Ba-site Cs (6-fold site) in Ba3O6Se (R-3) (1 of 9 replaced) was studied in LAK, where its theoretical maximum bandgap in the neighbourhood of the Fermi energy equals 3.561 eV and its theoretical energy gap between occupied and unoccupied states equals 0.000 eV.
Within DFT (r2SCAN), Pb substituting for Pd (13-fold site) in Pd6Sn2Te (P-62m) (1 in 18) (remark: doubtful) is found to have an energy of substitution of 1.74 eV.
Within DFT (r2SCAN), Sn-site Al (site 1 of 5) in Ge5Si6Sn5 (P1) (1 of 10 replaced) is found to have an a of 4.059 Å, a lattice constant b of 7.212 Å, a unit cell dimension c of 14.19 Å, a doped-site bond distance d_avg, averaged over the 4 nearest neighbours of 2.495 Å and a change in average atomic volume of -1.445 %.
Within DFT-PBEsol, Ge substituting for N in Na5MoNO4 (Cmcm) (1 in 4) is found to have an energy of substitution of 3.07 eV.